## Al3SbO6 in Cmc21
DFT (r2SCAN) results
total magnetic moment per atom: 0.00 μ_B/atom

## lead manganite in Fd-3m
r2SCAN+U+rVV10 results
total magnetic moment per atom: 0.55 μ_B/atom

## Al2RuVO6 in P1
r2SCAN+U results
remark: the magnetic order is undecided
total magnetic moment per atom: 0.00 μ_B/atom

## MnFe2Pd in P4/mmm
DFT (r2SCAN) results
total magnetic moment per atom: 2.50 μ_B/atom

## Ba4Ru3O12 in R-3m
DFT (r2SCAN) results
remark: the magnetic order is undecided
total magnetic moment per atom: 0.11 μ_B/atom

## Ta6GeBi in P4/mmm
DFT (r2SCAN) results
total magnetic moment per atom: 0.00 μ_B/atom

## Y4AgGa3 in Imma
DFT (r2SCAN) results
remark: the magnetic order is undecided
total magnetic moment per atom: 0.05 μ_B/atom

## LaGeNbSe5 in P1
r2SCAN+rVV10 results
total magnetic moment per atom: 0.00 μ_B/atom

## NbV3Mn6 in P4/mmm
DFT (r2SCAN) results
total magnetic moment per atom: 0.00 μ_B/atom

## Bi2CoSnO6 in P21/c
r2SCAN+U+rVV10 results
total magnetic moment per atom: 0.00 μ_B/atom

## MnGeO4 in Pmmm
DFT (r2SCAN) results
total magnetic moment per atom: 0.00 μ_B/atom

## YAuF6 in I4/m
DFT (r2SCAN) results
total magnetic moment per atom: 0.00 μ_B/atom

## ScVAsSe2 in P2/m
r2SCAN+rVV10 results
remark: the magnetic order is undecided
total magnetic moment per atom: 0.06 μ_B/atom

## Sr2ZnO2(SeO4) in P1
DFT (r2SCAN) results
total magnetic moment per atom: 0.00 μ_B/atom

## ScIn3O6 in P2/c
DFT (r2SCAN) results
total magnetic moment per atom: 0.00 μ_B/atom

## SrYGaTe4 in P-1
DFT (r2SCAN) results
total magnetic moment per atom: 0.00 μ_B/atom

## Mo7ReSi16 in P4/mmm
DFT-PBEsol results
total magnetic moment per atom: 0.00 μ_B/atom

## LiMn3 in Fm-3m
DFT (r2SCAN) results
total magnetic moment per atom: 1.00 μ_B/atom

## MgSnP2 in Pmc21
DFT (r2SCAN) results
total magnetic moment per atom: 0.00 μ_B/atom

## Ag2Nb2S5 in P21/m
r2SCAN+rVV10 results
total magnetic moment per atom: 0.00 μ_B/atom

## MnRuCuAl2 in I4mm
DFT (r2SCAN) results
total magnetic moment per atom: 0.00 μ_B/atom

## MgRu2Te5 in Pnnm
r2SCAN+rVV10 results
total magnetic moment per atom: 0.00 μ_B/atom

## Nb3Mo9Mn8C4 in R32
DFT (r2SCAN) results
total magnetic moment per atom: 0.00 μ_B/atom

## CuFeO(AsO4) in Pnma
DFT (r2SCAN) results
total magnetic moment per atom: 0.00 μ_B/atom